Computed values

FeScO3 [Pnma]; r2SCAN+rVV10; calculated least direct gap: 1.23 eV
Lu4Hf3O12 [P-1]; r2SCANh; calculated least direct gap: 5.97 eV; calculated band gap with spin-orbit coupling: 5.93 eV; density: 9.91 g/cm³; energy above competing phases: -20 meV/atom
Ca2YInS4 [Cmmm]; HSEsol; calculated least direct gap: 1.84 eV; density: 3.59 g/cm³
K2Na2TeO5 [C2]; HSE; calculated least direct gap: 3.68 eV
BaZrCl6 [R-3]; HSE; calculated least direct gap: 5.02 eV
Li3PaSe4 [P2/c]; r2SCAN+rVV10; calculated least direct gap: 1.59 eV
MgBe2H6 [F222]; HSE; calculated least direct gap: 6.41 eV; density: 0.73 g/cm³; energy above competing phases: 39 meV/atom
RuMoF6 [R-3]; r2SCAN+rVV10; calculated least direct gap: 0.45 eV